According to RPBE//rev-vdW-DF2, the dissociation of adsorbed AlH2 into adsorbed AlH and H on Ru(0001) has a forward activation barrier from the adsorbed reactant of 0.07 eV.
At the rev-vdW-DF2 level, the reaction Si2H6* → 2 SiH3* on Si/Ti-terminated C54-TiSi2(131) (axes a < b < c) (remark: this method missed its lab check) shows a forward activation barrier from the adsorbed reactant of 0.67 eV and a TS energy vs. gas-phase reactant of -1.04 eV.
At the optB88-vdW//rev-vdW-DF2 level, CHNH2(a) → NH2(a) + CH(a), HfN(100), Hf/N termination (remark: the same calculation in rev-vdW-DF2 missed its lab check; the program warned about an electronic state) shows a forward activation barrier from the adsorbed reactant of 0.95 eV.
According to r2SCAN+rVV10//rev-vdW-DF2, the reaction H2* → 2 H* on Mo/N-terminated β-Mo2N(001) (remark: the same calculation in rev-vdW-DF2 missed its lab check) has a forward activation barrier from the adsorbed reactant of 0.15 eV and a TS energy vs. gas-phase reactant of -0.54 eV.
According to optB88-vdW//rev-vdW-DF2, the reaction HCl* → Cl* + H* on Si-terminated NbSi2(10-12) (remark: the same calculation in rev-vdW-DF2 missed its lab check; the saddle has no imaginary mode on a rigid slab; the saddle is mainly another motion than the bond's breaking) has a forward activation barrier from the adsorbed reactant of 0.08 eV and a TS energy vs. gas-phase reactant of -0.19 eV.
According to r2SCAN+rVV10//rev-vdW-DF2, NH* → H* + N* on Si-terminated NiSi2(111) (remark: the same calculation in rev-vdW-DF2 missed its lab check) has a forward activation barrier from the adsorbed reactant of 1.31 eV.
According to r2SCAN+rVV10//rev-vdW-DF2, the reaction SiIN(CH3)2* → SiN(CH3)2* + I* on Si-terminated TaSi2(10-12) (remark: the same calculation in rev-vdW-DF2 missed its lab check) has a forward activation barrier from the adsorbed reactant of 0.59 eV.
At the rev-vdW-DF2 level, the dissociation of adsorbed C2H4 into adsorbed CH2CH and H on Ir(211) (remark: this method missed its lab check) shows a forward activation barrier from the adsorbed reactant of 0.27 eV and a TS energy vs. gas-phase reactant of -1.74 eV.
At the r2SCAN+rVV10//rev-vdW-DF2 level, CH3C(O)CHC(CH2)O(ads) → CH3CCHC(CH2)O(ads) + O(ads) on CoAl(110) with mixed Al/Co termination (remark: the same calculation in rev-vdW-DF2 missed its lab check; the program warned about an electronic state; the slab's lower magnetic state isn't used) shows a forward activation barrier from the adsorbed reactant of 0.78 eV.
According to RPBE//rev-vdW-DF2, the dissociation of SiCl3N(C(CH3)(NCH3))(CH3)* into Me-amd* and SiCl3* on Ni/Si-terminated NiSi(111) (Me-amd: N,N'-dimethylacetamidinate) (remark: a lower, chelated state may have been missed; only an estimate, as no saddle converged; the reactant is unbound in this method, so this means little) has a forward activation barrier from the adsorbed reactant of 0.74 eV.
At the r2SCAN+rVV10//rev-vdW-DF2 level, the surface reaction CH2CHCHC* → CHCHCHC* + H* on the Al-terminated γ-TiAl(110) surface (remark: the same calculation in rev-vdW-DF2 missed its lab check; the slab's lower magnetic state isn't used) shows a forward activation barrier from the adsorbed reactant of 0.62 eV.
According to r2SCAN+rVV10//rev-vdW-DF2, the dissociation of adsorbed N(CH3)2 into adsorbed CH3NCH2 and H on Mo(111) (remark: the same calculation in rev-vdW-DF2 missed its lab check) has a forward activation barrier from the adsorbed reactant of 0.66 eV.
At the optB88-vdW//rev-vdW-DF2 level, the reaction HMe-amd* → Me-amd* + H* on Al/Rh-terminated RhAl(110) (HMe-amd: N,N'-dimethylacetamidine, Me-amd: N,N'-dimethylacetamidinate) (remark: the same calculation in rev-vdW-DF2 missed its lab check) shows a forward activation barrier from the adsorbed reactant of 0.48 eV and a TS energy vs. gas-phase reactant of -0.95 eV.
According to optB88-vdW//rev-vdW-DF2, the reaction SiCl2CH3* → SiClCH3* + Cl* on Si-terminated ZrSi2(021) (axes c < a < b) (remark: the same calculation in rev-vdW-DF2 missed its lab check; the barrier may be too low, as DFT didn't follow the whole path) has a forward activation barrier from the adsorbed reactant of 0.47 eV.
At the rev-vdW-DF2 level, the dissociation of adsorbed CH3CH(CH3)NC(CH3)NC(CH2)CH3 into adsorbed CH3CH(CH3)NC(CH3)NC(CH2)CH2 and H on Cu(111) (remark: this method missed its lab check) shows a forward activation barrier from the adsorbed reactant of 1.06 eV.
At the r2SCAN+rVV10//rev-vdW-DF2 level, the dissociation of adsorbed Al(N(CH3)2)2Br into adsorbed Al(N(CH3)2)2 and Br on Al-terminated Al3Ti(110) (remark: the same calculation in rev-vdW-DF2 missed its lab check) shows a forward activation barrier from the adsorbed reactant of 0.38 eV and a TS energy vs. gas-phase reactant of -2.65 eV.